DFT results

[PBEsol ΔSCF on r²SCAN+rVV10 geometries] bare amorphous HfO2 substrate, surface O atom (bonded to H and 2 Hf; 0.4 Å below the adsorbate-free surface's top heavy atom) beside reacted MeOH (split into CH3O (on Hf) and H (on O)), coverage 0.84 per nm² (remark: its lab check passed, but had no case like this; one small patch, and a learned potential made the glass; other products may be lower): O 1s binding energy (referenced to the vacuum level of the adsorbate-free surface, calibrated to one measured line) = 537.30 eV, O 1s relative binding energy (substrate line set to zero) = 1.53 eV
[PBEsol ΔSCF on r²SCAN+rVV10 geometries] SiO2 (amorphous, 4.1 surface OH per nm²), surface O atom (bonded to Si, and to W of the adsorbate; 0.5 Å below the adsorbate-free surface's top heavy atom; one of 2 alike) beside the adsorbed product of the step O-H* + O-WCl5* → (O)2WCl4* + HCl (earlier: WCl6 binds at O-H and loses Cl as HCl), coverage 0.69 per nm² (remark: its lab check passed, but had no case like this; one small patch, and a learned potential made the glass; the surface is metastable, as it has a lower form; the product may have lower forms): O 1s binding energy (referenced to the vacuum level of the adsorbate-free surface, calibrated to one measured line) = 537.68 eV, O 1s relative binding energy (substrate line set to zero) = -0.49 eV
[PBEsol ΔSCF on r²SCAN+rVV10 geometries] hydroxylated (-111) face of monoclinic-phase ZrO2 bearing 4.5 bridging OH groups per square nanometer, surface O atom (bonded to H and Zr; accepting an H bond from O; 0.4 Å above the adsorbate-free surface's top heavy atom) beside intact adsorbed SiH(NMe2)3, coverage 0.75 per nm² (remark: its lab check passed, but had no case like this; a bond of the surface opens): O 1s binding energy (referenced to the vacuum level of the adsorbate-free surface, calibrated to one measured line) = 535.45 eV, O 1s relative binding energy (substrate line set to zero) = 0.62 eV
[HSE06 ΔSCF on r²SCAN+rVV10 geometries] hydroxylated wz-ZnO(0001) (5.6 μ-OH nm⁻²), surface O atom (bonded to H and 2 Zn; accepting an H bond from O; 0.2 Å above the adsorbate-free surface's top heavy atom) beside intact adsorbed ClF3, coverage 0.92 per nm² (remark: its lab check passed, but had no case like this; the slab has an unscreened polarization field; partly dissociated, with a bond stretched by over 18%; the slab's own field lowers the top's lines by roughly 0.2 eV against the substrate's; at best metastable, as a reacted form is lower; a bond of the surface opens): O 1s binding energy (referenced to the vacuum level of the adsorbate-free surface, calibrated to one measured line) = 534.78 eV, O 1s relative binding energy (substrate line set to zero) = 1.67 eV